Simulation summary

compound	space group	system	functional	remark	energy of formation [eV per atom]
Se4 Sn1 Zr1	P-4m2	-	AM05	doubtful: it includes the strain energy of another functional's geometry	-0.68
mercury(I) oxide (Hg2O)	Pn-3m	-	MACE-MPA-0 (machine-learned potential)	-	0.11
Ag1 H8 Li3 N4	I-4	-	PET-MAD-S 1.6 (machine-learned potential)	-	-0.39
La8MnGa3	P63mc	-	DFT (PBE)	-	-0.28
Ru3 Ta1	Pm-3m	-	DFT-LDA	doubtful: it includes the strain energy of another functional's geometry	-0.15
CdHgSSe	P3m1	-	DFT (PBEsol)	-	-0.40
Ga3 Ni2 Pt1 Zr3	P-62c	-	DFT (PBE)	-	-0.74
O8 Si3 Sn1	C2/m	ordered Cm structure	DFT (PBEsol)	-	-2.44
Mg2 S1 Te1	P3m1	-	PBE+D3	doubtful: it includes the strain energy of another functional's geometry	-1.13
Ge1 Si1 Ta1 Zr1	Pmm2	-	DFT-LDA	doubtful: it includes the strain energy of another functional's geometry	-0.40
Cr1 N6 Zr5	Pmmm	-	DFT (PBEsol)	-	-1.70
O6 Pb2 Ru1 Sn1	P4/mmm	-	DFT (PBE)	-	-1.12
B5 In1 N5 Sb1	P3m1	-	optB88-vdW	-	-0.39
N4 Si2 Ti1	I-42d	-	PET-OMat-S (machine-learned potential)	-	-1.09
Mo4 W1	R-3m	-	DFT (PBEsol)	-	0.39
Mn1 O7 Y2 Zn2	P-42_1m	-	PBE+U	-	-2.56